{"compound": "a free-standing (001) film of 6 cation layers cut from polar orthorhombic (Pca21) ZrO2", "system": "polar axis c, 1×2 cell, with 2 × (OH⁻ added on the positive face and H⁺ added on the negative face), doped with 1 Sn for Zr per 53 Å² cell, dopants in the outermost cation layer at the polarization's positive face", "method": "r²SCAN+rVV10", "remark": "this method missed its lab check", "segregation energy from the film's middle (negative if favorable) [eV per Sn]": -0.498}